Task: estimate the PBEsol result for a single Ni adatom on Si(111), with one CH3 on each top Si atom (unreacted with the surface) (remark: the same calculation in r2SCAN+rVV10 missed its lab check; an atom lies within the surface).
Answer: Eb = E_slab + E_atom − E_slab+atom 4.96 eV

Task: estimate the RPBE result for a single Ir adatom on TiN(111), with a full layer of O in the places of the next N, and H on one O in three (unreacted adsorbed state) (remark: the same calculation in r2SCAN+rVV10 missed its lab check; rests on an intact structure that is metastable against reacting with the surface; an idealized termination).
Answer: Eb = E_slab + E_atom − E_slab+atom 0.76 eV